DFT results

| formula | space group | case | method | C–host binding energy for a single guest atom [eV] | relaxation volume of one C interstitial [Å³] | change in total magnetic moment of the cell on adding one C atom [Bohr magnetons] |
|---|---|---|---|---|---|---|
| Cd3BeSe4 | P-43m | interstitial carbon atom (C(i)) | r2SCAN+rVV10 | -4.83 | 17.6 | 2 |
| fluorite-type GdH2 | - | interstitial carbon atom (C(i)) | r²SCAN | -1.16 | 6.9 | 0.00 |